Computed values

monoclinic Ca12SnSi3O4 [No. 6]
functional: DFT (PBEsol)
remark: doubtful: the cell and its end members may not have kept one structure
mixing enthalpy with respect to Pnma Ca3SiO and Pnma Ca3SnO: 3.629 meV/atom

tetragonal Ca6SnSiO2 [No. 139]
functional: DFT (PBEsol)
remark: doubtful: the cell and its end members may not have kept one structure
mixing enthalpy with respect to Pnma Ca3SiO and Pnma Ca3SnO: 6.270 meV/atom